crystal	symmetry	functional	result
Mo2Fe2MgO8Cl2	No. 12	r2SCAN+U	total magnetic moment per atom 0.00 μB per atom
Ti2HfO	No. 65	DFT-r2SCAN	Fermi-level DOS including spin-orbit effects 0.48 per eV per atom; E_coh (SOC) 6.09 eV/atom
MoBi2SbO8	No. 65	r2SCAN+U	maximum spin moment within an atomic sphere 0.51 Bohr magnetons
AcPdIrO6	P-31c	DFT-r2SCAN	E_form -1.55 eV/atom